DFT results

* clean Si(001)-(2×1) with rebonded SB steps, reaction Ge2H6(g) → Ge2H5* + H* (dissociative adsorption) at the two atoms of the upper terrace's last dimer (bare Si and bare Si), 4.73 nm² surface cell: r2SCAN+rVV10 (remark: the steps were kept buckled, though a level form with spins is lower in some methods) R(Ge-Si) in the transition-state geometry, new bond 3.03 Å, R(H-Si) in the transition-state geometry, new bond 1.59 Å, TS bond length of the Ge–H bond that is cleaved 1.82 Å, lower bound on the imaginary vibrational wavenumber of the transition state 136 1/cm